- a-SiO2 with a low mass density, one Xe atom: r2SCAN on r2SCAN+rVV10 geometries (remark: not checked against measurements; the glass is a bond-switching model; in some cells the top is approximate, as no saddle converged) energy barrier for permeation from the gas phase to the highest saddle point on the most favourable path through the glass, median across 5 simulation cells 0.73 eV, migration barrier from the lowest-energy site to the highest saddle point on the most favorable path through the glass, median across 5 simulation cells 0.84 eV
- amorphous-phase HfSiO4, one Kr atom, at one supercell's bottleneck, ringed by 4 Hf, 2 Si and 6 O atoms and centred 2.04 Å from the nearest atom of the empty host, with a closest Kr–O contact of 2.67 Å: r2SCAN on r2SCAN+rVV10 geometries (remark: not checked against measurements; a learned potential made the glass; the top is approximate, as no saddle converged) activation energy for permeation, from the gas phase to the top of the easiest path through the glass 2.36 eV, energy barrier for diffusion along the easiest path through the glass (highest point minus lowest-energy site) 2.49 eV